First-principles data

Within r2SCAN+rVV10, the ligand transfer F* + B(CH3)3 → CH3* + BF(CH3)2, which hands CH3 to a top Zn atom (originally bonded to 4 F and 1 O) on fluorinated wz-ZnO(101̄0), 11.9 F nm⁻² (A = 1.34 nm² per surface cell) (remark: the surface is metastable, as it has a lower form) is found to have a ZPE correction to Ea (from the adsorbed state) of -0.03 eV, a ΔZPE of the transition state relative to the separated reactants of -0.02 eV, a zero-point energy correction to the pre-reaction adsorption energy of 0.01 eV and a zero-point contribution to the reaction energy with reactants and products both at infinite separation of -0.03 eV.
Within r2SCAN+rVV10, the reaction SnH4(g) + H* → SnH3* + H2(g) (exchange with a surface group; the two bonds swap partners) at a surface Si atom that is rebonded to a step on H-terminated Si(001)-(2×1) with rebonded SB steps (lateral cell area of 4.73 nm²) is found to have a zero-point vibrational contribution to the activation energy out of the adsorbed precursor state of -0.02 eV, a ZPE(TS) − ZPE(separated reactants) of 0.01 eV, a ΔZPE_ads before reaction of 0.02 eV and a ΔE_ZPE of the overall reaction, from separated reactants to separated products of -0.09 eV.
The reaction O-H* + O-SiMe2(NMe2)* → (O)2SiMe2* + HNMe2 (later ligand exchange; following O-H* + SiMe2(NMe2)2 → O-SiMe2(NMe2)* + HNMe2; the grafted Si is bonded to one O of the surface) on a-SiO₂ with 4.1 OH/nm² (lateral cell area of 1.45 nm²) was studied in r2SCAN+rVV10 (remark: one patch of a glass that a learned potential made), where its zero-point energy correction to the activation energy equals 0.04 eV and its change in zero-point energy on reaction to the separated products equals 0.04 eV.
Within r2SCAN+rVV10, the etch step *MoOF2 + *F → MoOF3(g) (the Mo is an adatom, and takes F from the terrace) on Mo(110) with 0.9 F per nm² on its terrace (1.12 nm² cell) is found to have a ZPE correction to the activation energy of 0.00 eV.
Within r2SCAN+rVV10, the reaction SiH3Cl(g) → SiH3* + Cl* (dissociative adsorption; SiH3 goes to the Ge atom and Cl to the Si atom) at the two atoms of one dimer (bare Si and bare Ge) on otherwise H-saturated Si(001)(2×1) (lateral cell area of 2.36 nm²) is found to have a zero-point vibrational contribution to the activation energy out of the adsorbed precursor state of -0.01 eV, a ZPE(TS) − ZPE(separated reactants) of 0.02 eV, a ΔZPE_ads before reaction of 0.03 eV and a zero-point correction to ΔE_rxn, from the separated reactants to the product of 0.02 eV.
The etch step *RuCl2 + *Cl → RuCl3(g) (the Ru is an adatom, and takes Cl from the terrace) on Ru(0001) whose terrace holds 4.0 Cl atoms per nm² (A = 1.01 nm² per surface cell) was studied in r2SCAN+rVV10 (remark: a structure isn't fully relaxed; other bonds change too), where its ZPE correction to the activation energy equals -0.03 eV.
The etch step (*N)2(*NH)SiF + MeOH(g) → (*N)2SiF(OCH3)···*NH2 (MeOH adding across the Si-N back bond (to *NH)) on β-Si₃N₄(0001) surface with 6.0 NH₂ and 6.0 NH groups per nm² (A = 1.50 nm² per surface cell) was studied in r2SCAN+rVV10, where its ZPE correction to Ea (from the adsorbed state) equals -0.11 eV, its ΔZPE of the transition state relative to the separated reactants equals -0.06 eV, its zero-point energy correction to the pre-reaction adsorption energy equals 0.05 eV and its change in zero-point energy from the separated reactants to the product equals 0.10 eV.
The etch step *AlCl + HCl(g) → *AlCl-Cl + H (on 1 N) (HCl splitting its H-Cl bond; once the site has reacted with 1 HCl) on clean AlN(101̄0) (0.93 nm² slab model) was studied in r2SCAN+rVV10 (remark: the saddle covers only a later part of the step), where its zero-point correction to the activation barrier (from the start of the path) equals -0.02 eV and its ΔZPE (separated reactants → TS) equals 0.14 eV.
The ligand transfer O* + NbCl5 → O-NbCl4* + Cl*, which hands Cl to a top Zr atom (originally bonded to 6 O) on uncovered monoclinic ZrO₂ (1̄11) (A = 1.33 nm² per surface cell) was studied in r2SCAN+rVV10, where its ZPE correction to Ea (from the adsorbed state) equals 0.00 eV, its ΔZPE of the transition state relative to the separated reactants equals 0.03 eV, its zero-point energy correction to the pre-reaction adsorption energy equals 0.03 eV and its change in zero-point energy from the separated reactants to the product equals 0.04 eV.
Within r2SCAN+rVV10, the reaction O-H* + SiMe3(NMe2) → O-SiMe3* + HNMe2 (first ligand exchange) on 4H-SiC(0001), with one OH on each top Si atom (0.98 nm² cell) (remark: on the hexagonally stacked one of this polytype's two terraces) is found to have a zero-point vibrational contribution to the activation energy out of the adsorbed precursor state of 0.03 eV, a ZPE(TS) − ZPE(separated reactants) of 0.02 eV, a ΔZPE_ads before reaction of 0.00 eV and a ΔE_ZPE of the overall reaction, from separated reactants to separated products of 0.03 eV.
The reaction O-H* + HfCl4 → O-HfCl3* + HCl (first ligand exchange) on hydroxylated rutile SnO₂(110) with 4.7 terminal OH and 4.7 bridging OH per nm² (lateral cell area of 1.29 nm²) was studied in r2SCAN+rVV10 (remark: a more strongly bound state lies off this path; sensitive to the slab's thickness), where its zero-point vibrational contribution to the activation energy out of the adsorbed precursor state equals -0.06 eV and its ΔZPE_ads before reaction equals 0.02 eV.
The etch step (*Ge)(*GeH)2GeF + HF(g) → (*Ge)(*GeH)GeF2 + *GeH2 (HF breaking the Ge-Ge chain bond) on Ge(110) with a single hydrogen atom chemisorbed on each first-layer germanium atom (1.36 nm² slab model) was studied in r2SCAN+rVV10, where its barrier ZPE correction (referenced to the adsorbed initial state) equals -0.15 eV, its ΔZPE (separated reactants → TS) equals -0.08 eV, its ZPE correction to E_ads (before reaction) equals 0.07 eV and its zero-point vibrational energy (ZPVE) contribution to the reaction energy from isolated reactants to product equals 0.01 eV.
The etch step *AlF + *F → AlF2(g) (the Al is an adatom, and takes F from the terrace) on RuAl(110) with 4.0 F per nm² on the terrace (A = 1.00 nm² per surface cell) was studied in r2SCAN+rVV10 (remark: r2SCAN+rVV10's magnetism here may be an artefact), where its ZPE correction to the activation energy equals -0.01 eV.
Within r2SCAN+rVV10, the etch step HF(g) → F (on 1 Ti) + H (on 1 O) (HF splitting its H-F bond, starting over Ti and O) on fluorinated anatase TiO2(001), with 4.7 terminal F per nm² (1.28 nm² cell) is found to have a ZPE correction to Ea (from the adsorbed state) of -0.07 eV, a ΔZPE of the transition state relative to the separated reactants of 0.00 eV, a zero-point energy correction to the pre-reaction adsorption energy of 0.06 eV and a change in zero-point energy from the separated reactants to the product of 0.08 eV.
The reaction O-H* + AlMe2(OiPr) → O-AlMe(OiPr)* + CH4 (first ligand exchange) on β-phase Ga₂O₃(010) surface after hydroxylation, with areal densities of 5.8 nm⁻² for terminal OH and 5.8 nm⁻² for bridging OH (lateral cell area of 1.37 nm²) was studied in r2SCAN+rVV10, where its zero-point vibrational contribution to the activation energy out of the adsorbed precursor state equals -0.07 eV, its ZPE(TS) − ZPE(separated reactants) equals -0.05 eV, its ΔZPE_ads before reaction equals 0.02 eV and its ΔE_ZPE of the overall reaction, from separated reactants to separated products equals 0.00 eV.
Within r2SCAN+rVV10, the reaction H2O → OH* + H* (dissociative adsorption) on bare W(110) (1.13 nm² cell) is found to have a zero-point vibrational contribution to the activation energy out of the adsorbed precursor state of -0.18 eV, a ZPE(TS) − ZPE(separated reactants) of -0.10 eV, a ΔZPE_ads before reaction of 0.08 eV and a zero-point correction to ΔE_rxn, from the separated reactants to the product of -0.03 eV.